First-principles data

| Compound | Case | Functional | Remark | Switching barrier [meV per formula unit] |
|---|---|---|---|---|
| wurtzite Al0.75Sc0.25N with Ca on 4.17% of the cation sites and Zr on 4.17% of the cation sites | stress-free, one quasi-random Al32Sc12Zr2Ca2N48 cell, lowest unconstrained path found for polarization reversal in 48 formula units | HSE06 on r²SCAN+rVV10 geometries | not checked against measurements | 61.1 |